At the LAK level, the V_{Y}× defect (site 1 of 2) in Y₂Sc₃InN₆ (space group Pm, no. 6) (24-atom cell) (remark: doubtful: the moment doesn't fit the electron count, so bands are partly filled on this k-mesh) shows a cell spin magnetic moment of 2.871 μ_B and a maximum atom-resolved spin moment of 0.386 μ_B.

According to HLE17, Au substituting for Ti in anatase TiO2 (space group I41/amd) (1 in 10) has a cell spin magnetic moment of 1 μ_B and a maximum atom-resolved spin moment of 0.342 μ_B.